Computed values

Q: What does r2SCAN give for one additional F atom incorporated in an amorphous Cu50Ta50 matrix (cell average, transition state limiting the easiest long-range path) (remark: a learned potential made the glass)?
A: The distance from F to the nearest host atom is 2.07 Å and the coordination number of F is 4.3.

Q: What does r2SCAN give for an extra F atom in amorphous Ta75Si25 (mean over cells, at the highest saddle of the easiest endless path) (remark: a learned potential made the glass)?
A: The distance from F to the nearest host atom is 2.11 Å and the coordination number of F is 3.7.